Simulation summary

Formula, Space group, Case, Theory, Remark, Result
zhangpeishanite (BaFCl), -, (001)-plane biaxial strain: +2.4%, HSE06@PBE, -, calculated band-gap energy 6.97 eV
alpha-RbAlF4, P4/mbm, -, LDA, -, formation enthalpy -3.60 eV/atom
InCu7O4, C2/m, -, LDA (VWN), -, calculated band-gap energy 0.53 eV
CuZr, Cm, +3% biaxial strain in the (010) plane, GGA-PBEsol, -, volume per atom 17.3 Å^3/atom
ordered SnS0.5Se0.5, Pmn21, (010)-plane biaxial strain: +2%, rev-vdW-DF2, -, calculated lowest direct band-gap energy E_dir 0.998 eV
Ga2In2AsSb3, Pm, -, r²SCAN, -, minimum first-shell distance around In 2.642 Å; d_max from In to its first coordination shell 2.855 Å
ordered In0.5Ga0.5As, P3m1, (0001)-plane biaxial strain: -1.6%, GGA-PBEsol, without LO-TO splitting, highest optical phonon frequency at Γ 256 1/cm
ThCo3, R-3m, (0001)-plane biaxial strain: +1%, GGA-PBEsol, -, strain component in the direction normal to (0001) -0.881 %
Zn2SSe, Pmn21, -0.8% biaxial strain in the (010) plane, PBE+D3(BJ), -, volume per atom 20.8 Å^3/atom
V3Pt, Pm-3n, on the lattice of Ti3Pt, GGA-PBE, -, average nearest-neighbor distance 2.595 Å; ⟨d⟩ from the V site to its 14 NNs 2.930 Å
RuCo3Si4, R3, shear strain of +3.6% between the [1-100] and [0001] directions, GGA-PBEsol, -, density of electronic states g(E) within roughly 0.2 eV on either side of the Fermi level 0.601 states/eV per atom; spin polarization near the Fermi level -34.40 %; maximum local spin moment 0.246 Bohr magnetons; energy difference ΔE with respect to the unstrained lattice 5.020 meV atom⁻¹; shear stress 3.994 GPa
Sr3HfTi2O9, P-3m1, -, GGA-PBEsol, doubtful, lowest zone-center optical phonon frequency (negative if imaginary) 36.86 1/cm